compound & space group & system & functional & result \\
\hline
Ag₂HgSnTe₄ & I4̄2m & face: (0 0 1) & a learned potential, on slabs that it relaxed and DFT didn't & mean surface energy of the equilibrium shape, from slabs that a learned potential relaxed and DFT didn't 0.37 J/m²; share of the equilibrium shape on its main form of face, from slabs that a learned potential relaxed and DFT didn't 38 %; flatness of the equilibrium shape, from slabs that a learned potential relaxed and DFT didn't 1.19; elongation of the equilibrium shape, from slabs that a learned potential relaxed and DFT didn't 1; sphericity of the equilibrium shape, from slabs that a learned potential relaxed and DFT didn't 0.93; share of the equilibrium shape on {001}, from slabs that a learned potential relaxed and DFT didn't 26.6 % \\
α-BaZn₂As₂ & - & face: (1 0 0) & a learned potential, on slabs that it relaxed and DFT didn't & mean surface energy of the equilibrium shape, from slabs that a learned potential relaxed and DFT didn't 0.81 J/m²; share of the equilibrium shape on its main form of face, from slabs that a learned potential relaxed and DFT didn't 24 %; flatness of the equilibrium shape, from slabs that a learned potential relaxed and DFT didn't 1.01; elongation of the equilibrium shape, from slabs that a learned potential relaxed and DFT didn't 1.018; sphericity of the equilibrium shape, from slabs that a learned potential relaxed and DFT didn't 0.96; share of the equilibrium shape on {100}, from slabs that a learned potential relaxed and DFT didn't 0.00 % \\
Hf₄ZnN₂ & Cmcm & - & a learned potential, on slabs that it relaxed and DFT didn't & mean surface energy of the equilibrium shape, from slabs that a learned potential relaxed and DFT didn't 2.32 J/m²; share of the equilibrium shape on its main form of face, from slabs that a learned potential relaxed and DFT didn't 34 %; flatness of the equilibrium shape, from slabs that a learned potential relaxed and DFT didn't 1.02; elongation of the equilibrium shape, from slabs that a learned potential relaxed and DFT didn't 1.07; sphericity of the equilibrium shape, from slabs that a learned potential relaxed and DFT didn't 0.94 \\
SrSb2 & C2/m & face: (1 1 0) & a learned potential, on slabs that it relaxed and DFT didn't & mean surface energy of the equilibrium shape, from slabs that a learned potential relaxed and DFT didn't 0.39 J/m²; share of the equilibrium shape on its main form of face, from slabs that a learned potential relaxed and DFT didn't 41 %; flatness of the equilibrium shape, from slabs that a learned potential relaxed and DFT didn't 1.546; elongation of the equilibrium shape, from slabs that a learned potential relaxed and DFT didn't 1.18; sphericity of the equilibrium shape, from slabs that a learned potential relaxed and DFT didn't 0.86; share of the equilibrium shape on {110}, from slabs that a learned potential relaxed and DFT didn't 13 % \\
Li₂GeOS₂ & Cmc2₁ & - & a learned potential, on slabs that it relaxed and DFT didn't & mean surface energy of the equilibrium shape, from slabs that a learned potential relaxed and DFT didn't 0.37 J/m²; share of the equilibrium shape on its main form of face, from slabs that a learned potential relaxed and DFT didn't 45 %; flatness of the equilibrium shape, from slabs that a learned potential relaxed and DFT didn't 1.953; elongation of the equilibrium shape, from slabs that a learned potential relaxed and DFT didn't 1.58; sphericity of the equilibrium shape, from slabs that a learned potential relaxed and DFT didn't 0.80 \\
wurtzite TlAs & - & - & a learned potential, on slabs that it relaxed and DFT didn't & mean surface energy of the equilibrium shape, from slabs that a learned potential relaxed and DFT didn't 0.488 J/m²; share of the equilibrium shape on its main form of face, from slabs that a learned potential relaxed and DFT didn't 28 %; flatness of the equilibrium shape, from slabs that a learned potential relaxed and DFT didn't 1; elongation of the equilibrium shape, from slabs that a learned potential relaxed and DFT didn't 1.26; sphericity of the equilibrium shape, from slabs that a learned potential relaxed and DFT didn't 0.95 \\
Y2AgGa3 & P3m1 & - & a learned potential, on slabs that it relaxed and DFT didn't & mean surface energy of the equilibrium shape, from slabs that a learned potential relaxed and DFT didn't 1.40 J/m²; share of the equilibrium shape on its main form of face, from slabs that a learned potential relaxed and DFT didn't 27 %; flatness of the equilibrium shape, from slabs that a learned potential relaxed and DFT didn't 1.137; elongation of the equilibrium shape, from slabs that a learned potential relaxed and DFT didn't 1; sphericity of the equilibrium shape, from slabs that a learned potential relaxed and DFT didn't 0.96 \\
BiIn₃Te₂ & I4/mmm & - & a learned potential, on slabs that it relaxed and DFT didn't & mean surface energy of the equilibrium shape, from slabs that a learned potential relaxed and DFT didn't 0.43 J/m²; share of the equilibrium shape on its main form of face, from slabs that a learned potential relaxed and DFT didn't 46 %; flatness of the equilibrium shape, from slabs that a learned potential relaxed and DFT didn't 1; elongation of the equilibrium shape, from slabs that a learned potential relaxed and DFT didn't 1; sphericity of the equilibrium shape, from slabs that a learned potential relaxed and DFT didn't 0.906 \\
YVO4 & I41/amd & - & a learned potential, on slabs that it relaxed and DFT didn't & mean surface energy of the equilibrium shape, from slabs that a learned potential relaxed and DFT didn't 0.90 J/m²; share of the equilibrium shape on its main form of face, from slabs that a learned potential relaxed and DFT didn't 62 %; flatness of the equilibrium shape, from slabs that a learned potential relaxed and DFT didn't 1; elongation of the equilibrium shape, from slabs that a learned potential relaxed and DFT didn't 1.7; sphericity of the equilibrium shape, from slabs that a learned potential relaxed and DFT didn't 0.85 \\
Tl₅Cu₁₄Se₁₀ & C2/m & - & a learned potential, on slabs that it relaxed and DFT didn't & mean surface energy of the equilibrium shape, from slabs that a learned potential relaxed and DFT didn't 0.45 J/m²; share of the equilibrium shape on its main form of face, from slabs that a learned potential relaxed and DFT didn't 23 %; flatness of the equilibrium shape, from slabs that a learned potential relaxed and DFT didn't 1.626; elongation of the equilibrium shape, from slabs that a learned potential relaxed and DFT didn't 1.02; sphericity of the equilibrium shape, from slabs that a learned potential relaxed and DFT didn't 0.90 \\
BaSrPrNbO6 & P-1 & - & a learned potential, on slabs that it relaxed and DFT didn't & mean surface energy of the equilibrium shape, from slabs that a learned potential relaxed and DFT didn't 1.12 J/m²; share of the equilibrium shape on its main form of face, from slabs that a learned potential relaxed and DFT didn't 15 %; flatness of the equilibrium shape, from slabs that a learned potential relaxed and DFT didn't 1.04; elongation of the equilibrium shape, from slabs that a learned potential relaxed and DFT didn't 1.04; sphericity of the equilibrium shape, from slabs that a learned potential relaxed and DFT didn't 0.94 \\
MgB₂O₄ & Pbcn & - & a learned potential, on slabs that it relaxed and DFT didn't & mean surface energy of the equilibrium shape, from slabs that a learned potential relaxed and DFT didn't 0.73 J/m²; share of the equilibrium shape on its main form of face, from slabs that a learned potential relaxed and DFT didn't 43 %; flatness of the equilibrium shape, from slabs that a learned potential relaxed and DFT didn't 1.41; elongation of the equilibrium shape, from slabs that a learned potential relaxed and DFT didn't 1.038; sphericity of the equilibrium shape, from slabs that a learned potential relaxed and DFT didn't 0.86 \\
NaBa4Sb3O12 & Im-3m & - & a learned potential, on slabs that it relaxed and DFT didn't & mean surface energy of the equilibrium shape, from slabs that a learned potential relaxed and DFT didn't 1.40 J/m²; share of the equilibrium shape on its main form of face, from slabs that a learned potential relaxed and DFT didn't 36 %; flatness of the equilibrium shape, from slabs that a learned potential relaxed and DFT didn't 1; elongation of the equilibrium shape, from slabs that a learned potential relaxed and DFT didn't 1; sphericity of the equilibrium shape, from slabs that a learned potential relaxed and DFT didn't 0.976 \\
Ag2CuSbSe4 & I-42m & - & a learned potential, on slabs that it relaxed and DFT didn't & mean surface energy of the equilibrium shape, from slabs that a learned potential relaxed and DFT didn't 0.37 J/m²; share of the equilibrium shape on its main form of face, from slabs that a learned potential relaxed and DFT didn't 66 %; flatness of the equilibrium shape, from slabs that a learned potential relaxed and DFT didn't 1; elongation of the equilibrium shape, from slabs that a learned potential relaxed and DFT didn't 1.04; sphericity of the equilibrium shape, from slabs that a learned potential relaxed and DFT didn't 0.918 \\
NiAs2O4 & P42/mbc & - & a learned potential, on slabs that it relaxed and DFT didn't & mean surface energy of the equilibrium shape, from slabs that a learned potential relaxed and DFT didn't 0.57 J/m²; share of the equilibrium shape on its main form of face, from slabs that a learned potential relaxed and DFT didn't 49 %; flatness of the equilibrium shape, from slabs that a learned potential relaxed and DFT didn't 1; elongation of the equilibrium shape, from slabs that a learned potential relaxed and DFT didn't 1.691; sphericity of the equilibrium shape, from slabs that a learned potential relaxed and DFT didn't 0.87 \\
Tl₂Hg₃Se₄ & C2/c & - & a learned potential, on slabs that it relaxed and DFT didn't & mean surface energy of the equilibrium shape, from slabs that a learned potential relaxed and DFT didn't 0.34 J/m²; share of the equilibrium shape on its main form of face, from slabs that a learned potential relaxed and DFT didn't 27 %; flatness of the equilibrium shape, from slabs that a learned potential relaxed and DFT didn't 1.21; elongation of the equilibrium shape, from slabs that a learned potential relaxed and DFT didn't 1.173; sphericity of the equilibrium shape, from slabs that a learned potential relaxed and DFT didn't 0.93 \\
MgNi₄O₅(O₂)₂ & P2/c & - & a learned potential, on slabs that it relaxed and DFT didn't & mean surface energy of the equilibrium shape, from slabs that a learned potential relaxed and DFT didn't 0.51 J/m²; share of the equilibrium shape on its main form of face, from slabs that a learned potential relaxed and DFT didn't 40 %; flatness of the equilibrium shape, from slabs that a learned potential relaxed and DFT didn't 2.328; elongation of the equilibrium shape, from slabs that a learned potential relaxed and DFT didn't 1.27; sphericity of the equilibrium shape, from slabs that a learned potential relaxed and DFT didn't 0.80 \\
Ge₂SiO₆ & Ibam & face: (1 1 -1) & a learned potential, on slabs that it relaxed and DFT didn't & mean surface energy of the equilibrium shape, from slabs that a learned potential relaxed and DFT didn't 1.628 J/m²; share of the equilibrium shape on its main form of face, from slabs that a learned potential relaxed and DFT didn't 25 %; flatness of the equilibrium shape, from slabs that a learned potential relaxed and DFT didn't 1.2; elongation of the equilibrium shape, from slabs that a learned potential relaxed and DFT didn't 1.04; sphericity of the equilibrium shape, from slabs that a learned potential relaxed and DFT didn't 0.95; share of the equilibrium shape on {11−1}, from slabs that a learned potential relaxed and DFT didn't 20 % \\
FeCo₄Al & C2/m & - & a learned potential, on slabs that it relaxed and DFT didn't & mean surface energy of the equilibrium shape, from slabs that a learned potential relaxed and DFT didn't 2.58 J/m²; share of the equilibrium shape on its main form of face, from slabs that a learned potential relaxed and DFT didn't 22 %; flatness of the equilibrium shape, from slabs that a learned potential relaxed and DFT didn't 1; elongation of the equilibrium shape, from slabs that a learned potential relaxed and DFT didn't 1.01; sphericity of the equilibrium shape, from slabs that a learned potential relaxed and DFT didn't 0.96 \\
Zr₄InC₂ & Cmcm & - & a learned potential, on slabs that it relaxed and DFT didn't & mean surface energy of the equilibrium shape, from slabs that a learned potential relaxed and DFT didn't 2.08 J/m²; share of the equilibrium shape on its main form of face, from slabs that a learned potential relaxed and DFT didn't 33 %; flatness of the equilibrium shape, from slabs that a learned potential relaxed and DFT didn't 1.017; elongation of the equilibrium shape, from slabs that a learned potential relaxed and DFT didn't 1.03; sphericity of the equilibrium shape, from slabs that a learned potential relaxed and DFT didn't 0.93 \\
MgIrO₄ & P2₁/c & - & a learned potential, on slabs that it relaxed and DFT didn't & mean surface energy of the equilibrium shape, from slabs that a learned potential relaxed and DFT didn't 1.265 J/m²; share of the equilibrium shape on its main form of face, from slabs that a learned potential relaxed and DFT didn't 53 %; flatness of the equilibrium shape, from slabs that a learned potential relaxed and DFT didn't 1.03; elongation of the equilibrium shape, from slabs that a learned potential relaxed and DFT didn't 1.43; sphericity of the equilibrium shape, from slabs that a learned potential relaxed and DFT didn't 0.90 \\
Mn3Ga2O8 & C2/m & - & a learned potential, on slabs that it relaxed and DFT didn't & mean surface energy of the equilibrium shape, from slabs that a learned potential relaxed and DFT didn't 1.23 J/m²; share of the equilibrium shape on its main form of face, from slabs that a learned potential relaxed and DFT didn't 24 %; flatness of the equilibrium shape, from slabs that a learned potential relaxed and DFT didn't 1.34; elongation of the equilibrium shape, from slabs that a learned potential relaxed and DFT didn't 1.03; sphericity of the equilibrium shape, from slabs that a learned potential relaxed and DFT didn't 0.93 \\
trigonal V₆C₅ & - & - & a learned potential, on slabs that it relaxed and DFT didn't & mean surface energy of the equilibrium shape, from slabs that a learned potential relaxed and DFT didn't 2.36 J/m²; share of the equilibrium shape on its main form of face, from slabs that a learned potential relaxed and DFT didn't 98 %; flatness of the equilibrium shape, from slabs that a learned potential relaxed and DFT didn't 1.008; elongation of the equilibrium shape, from slabs that a learned potential relaxed and DFT didn't 1; sphericity of the equilibrium shape, from slabs that a learned potential relaxed and DFT didn't 0.81 \\
AgZnGaTe₃ & I4̄2d & - & a learned potential, on slabs that it relaxed and DFT didn't & mean surface energy of the equilibrium shape, from slabs that a learned potential relaxed and DFT didn't 0.44 J/m²; share of the equilibrium shape on its main form of face, from slabs that a learned potential relaxed and DFT didn't 44 %; flatness of the equilibrium shape, from slabs that a learned potential relaxed and DFT didn't 1; elongation of the equilibrium shape, from slabs that a learned potential relaxed and DFT didn't 1.08; sphericity of the equilibrium shape, from slabs that a learned potential relaxed and DFT didn't 0.92 \\